Crystal	Space group	Case	Theory	Result
Ti3ZrSr4O12	I4mm, No. 107	-	HSE06	calculated band gap 3.69 eV
mullite-type Al5O9B	-	-	r2SCAN	lattice thermal conductivity in its best direction at 300 K by the Boltzmann equation in r2SCAN 11.60 W/(m K)
YScS2	R-3m	-	r2SCAN	spread of the superconducting gap over the Fermi surface in r2SCAN 57 %; coherence length without defects in r2SCAN 94 nm; London penetration depth without defects in r2SCAN 42 nm; product of λ and the phonons' mean square energy in r2SCAN 279 meV²; logarithmic mean energy of the phonons that couple in r2SCAN 15.6 meV; depairing current density without defects 61.17 MA/cm²
InRbTe2	I4/mcm, No. 140	-	r2SCAN	formation energy -0.91 eV per atom
fluorite-type CoSi2	Fm-3m, No. 225	-	r2SCAN	phonon-limited resistivity at 300 K along the best direction in r2SCAN, with any correction for spin-orbit coupling 9.01 μΩ cm
Ga2TeS2	I41md	-	r2SCANh	static dielectric constant 8.1
Cu2GaAlSe2S2	C2	-	B3LYP	calculated least direct gap 2.28 eV; calculated band gap with spin-orbit coupling 2.26 eV; density 4.34 g/cm³; energy above competing phases 33 meV/atom
Mo2MgO4	I-4m2, No. 119	-	r2SCAN	volume 10.7 Å³ per atom
double perovskite TiMgLa2O6	-	-	HSE06	net magnetic moment 0.00 μB per atom
VIn3O7	Cmcm, No. 63	(101) facet	r2SCAN	ionization potential 7.25 eV
FeMo4Ta5	R-3m, No. 166	-	r2SCAN	largest atomic moment 1.41 μB; magnetisation 0.00 T; size of the spin polarisation at Fermi level 0.00 %; lead of parallel spins over the best other order -20 meV per magnetic atom
Au3Hf	Pmmn, No. 59	-	r2SCAN	density 17.78 g/cm³; energy above competing phases -11 meV/atom; cohesive energy 4.66 eV/atom; states at Fermi level 0.41 per eV per atom
Zr4YN4	I4/m, No. 87	-	isotropic Eliashberg theory in r2SCAN	superconducting temperature by isotropic Eliashberg theory 4.0 K
Ga2CuAsS2	I-4m2, No. 119	-	r2SCAN	lattice thermal conductivity in its best direction at 300 K by the Boltzmann equation in r2SCAN 11.43 W/(m K); rise in the lattice thermal conductivity in r2SCAN at 300 K with one isotope of each element 0.75 %
K2GeH6	Fm-3m, No. 225	-	HSE06	calculated least direct gap 2.46 eV
Mn3SiC	Cmcm, No. 63	-	r2SCAN	formation energy -0.23 eV per atom
Ti2ErNaO6	Pmn21, No. 31	(010) facet	r2SCAN	surface energy 1.05 J/m²
Co2Cr	Cmcm, No. 63	-	r2SCAN	volume 11.1 Å³ per atom
CaGaO(BO3)	Ccc2	-	r2SCAN	density 3.26 g/cm³; energy above competing phases 12 meV/atom; cohesive energy 5.89 eV/atom
β-Ta2H	C222, No. 21	-	r2SCAN	net magnetic moment 0.00 μB per atom
InScTe3	Cmc21, No. 36	start: r²SCAN, carriers: electrons	G₀W₀@r2SCAN	electron mass by G0W0, in the lightest direction 0.20 mₑ; assured density-of-states mass of the electrons by G0W0 2.12 mₑ; complexity factor of the electrons by G0W0 9.4; assured complexity factor of the electrons by G0W0 9.4
Ru3Si7	Im-3m, No. 229	wavelength: 555, thickness: 200	PBEsol, from the optical spectrum	plasma energy of the free electrons 2.94 eV
CuGd3O6	P-1, No. 2	temperature: 300	r2SCAN+U	share of the heat-carrying phonons' scattering that is by four-phonon collisions at 300 K by the Boltzmann equation in r2SCAN+U 15.1 %; free path beyond which half of the heat is carried at 300 K by the Boltzmann equation in r2SCAN+U 15.6 nm
SrLiSb	Pnma, No. 62	-	strained cells' stresses (r2SCAN+rVV10)	longitudinal modulus, as AMSET was given it 76 GPa